First-principles data

crystal & space group & functional & near-Fermi-level density of states (DOS, window half-width ≈ 0.2 eV) [states/eV per atom] & Fermi-surface average of vF [10⁵ m/s] & arithmetic mean of the Voigt and Reuss shear moduli [GPa] & Young's modulus (Voigt–Reuss–Hill average) [GPa] & second-order elastic constant C11 [GPa] & second-order elastic constant C12 [GPa] \\
\hline
tetragonal RuPtGa2 & P4/mmm & GGA-PBEsol & 0.293 & 5.499 & 71.51 & 193.1 & 307.0 & 158.6 \\